DFT results

* hydroxylated (1̄11) surface of monoclinic HfO₂ with 2.3 terminal and 2.3 bridging OH groups per nm², surface Hf atom (bonded to 6 O, and to N of the adsorbate; 1.7 Å below the adsorbate-free surface's top heavy atom; one of 2 alike) beside intact adsorbed Zr(NMe2)4, surface concentration Γ = 0.76 nm⁻²: HSE06 ΔSCF on r2SCAN+rVV10 geometries (remark: its lab check passed, but had no case like this; its calibration, in a metal, may not carry over; at best metastable, as a reacted form is lower; less sure for a transition metal in a compound) Hf 4f7/2 binding energy (referenced to the vacuum level of the adsorbate-free surface, calibrated to one measured line) 21.27 eV